When NiCo(PO₄)₂ in P2₁/m, No. 11 is calculated with r²SCAN+U, the splitting between the top valence band and the next same-spin band is 0.00 eV. When La₈Ag₂Al in C2/m, No. 12 is calculated with r2SCAN meta-GGA, the average QTAIM atomic volume of La is 30.6 Å^3, the average QTAIM atomic volume of Ag is 34.7 Å^3 and the average QTAIM atomic volume of Al is 37.6 Å^3. We ran r²SCAN+rVV10 on Na3Tl3PuBr8 in R-3m and found that its volume is 32.5 Å³ per atom. We ran r2SCAN meta-GGA on Sc₅Pd₆Cu in Immm, No. 71 and found that its formation energy from the elements is -0.80 eV/atom. When YCu2Si2 in I4/mmm is calculated with r2SCAN meta-GGA, the σ_abs/V for a small spherical nanoparticle in water at λ = 400–700 nm is 15 μm²/μm³ and the σ_abs/V for a small spherical nanoparticle in water at λ = 700–1350 nm is 6.4 μm²/μm³. When CdZnPdF₆ in P-31c, No. 163 is calculated with r2SCAN meta-GGA, the Zn–F nearest-neighbor distance is 2.03 Å, the Pd–F nearest-neighbor distance is 2.18 Å and the Cd–F nearest-neighbor distance is 2.24 Å. When Li2CaCrO4 in I-42m is calculated with r²SCAN+U shifted to the HSE06 gap, the zero-frequency electronic refractive index is 1.89, the optical dielectric constant is 3.56, the index of refraction at 589 nm is 1.93, the zero-frequency electronic birefringence Δn(0) is 0.009, the birefringence (λ = 589 nm) is 0.010 and the Abbe value is 31. We ran r2SCAN meta-GGA on Ca₃YAl₈ in P3m1, No. 156 and found that its volume is 20.9 Å³ per atom. When Ti8FeRh3 in P4/mmm is calculated with r2SCAN meta-GGA, the DOS(E_F) is 0.55 per eV per atom. We ran HSE06 hybrid DFT on MgGaAlO₄ in P4₁22, No. 91 and found that its calculated bandgap energy is 5.60 eV. We ran r2SCAN meta-GGA on MnNi₉Al₂ in P4/mmm, No. 123 and found that its Ni–Al nearest-neighbor distance is 2.49 Å, its first-neighbor distance r(Ni–Ni) is 2.49 Å and its Mn–Ni nearest-neighbor distance is 2.50 Å. We ran r2SCAN meta-GGA on Hf₂GaC in P6₃/mmc, No. 194 (remark: metallic, and in good metals electrons carry most of the heat) and found that its Wiedemann–Franz estimate of κ_e at room temperature is 38 W/m-K, its B/G ratio is 1.37, its speed of sound (longitudinal) is 5.14 km/s, its speed of sound (transverse waves) is 3.13 km/s, its Debye-averaged speed of sound is 3.46 km/s, its Debye temperature T_D is 407 K and its theoretical minimum κ_L is 0.99 W/m-K. When Ni3VTe2S2 in Cmm2 is calculated with r2SCAN meta-GGA, the resistivity–mean free path product along the worst axis is 39.4 ×10⁻¹⁶ Ω m² and the spin polarization of the current is 6 %. When ScNb₄Te₈ in P6₃/mmc, No. 194 is calculated with HSE06 hybrid DFT, the calculated bandgap energy is 0.00 eV. We ran r2SCAN meta-GGA on AgAu₂Zn₅ in I4/mmm, No. 139 and found that its Au–Zn nearest-neighbor distance is 2.68 Å, its Ag–Zn nearest-neighbor distance is 2.71 Å and its first-neighbor distance r(Zn–Zn) is 2.71 Å. We ran r2SCAN meta-GGA on Sc₅Ir₂Au₂ in Cmce, No. 64 and found that its resistivity–mean free path product along the worst axis is 38.0 ×10⁻¹⁶ Ω m².